Computed values

At the HSE06 hybrid DFT level, interstitial Ni in zinc-blende CdS (space group F-43m) shows a minimum Ni–S interatomic distance in charge state +2 of 2.37 Å and a minimum Ni–S interatomic distance in charge state +1 of 2.27 Å.
At the HSE06 hybrid DFT level, free-standing 2H-WS2 monolayer containing Ni_W beside V_S (remark: such sites, shapes and spins missed their lab check) shows a d_NN(Ni–S), q = -1 of 2.19 Å, a Bader charge on Ni (q = -1) of 0.55 e, a net spin magnetic moment (q = -2) of 2 μ_B, a d_NN(Ni–S), q = -2 of 2.33 Å and a Bader charge on Ni (q = -2) of 0.67 e.